Simulation summary

crystal; system; functional; remark; standard Gibbs energy difference (products − reactants) at 25 °C [kJ mol⁻¹]
aqueous conversion of [YCl2(OH)(H2O)4] (pentagonal bipyramidal, singlet) to [YCl2(OH)(H2O)5] (dodecahedral, singlet); water gained or lost referenced to the liquid; LC-ωPBE-D3(BJ)/SMD//B3LYP-D4 with no outer waters; not checked against measurements; 9.9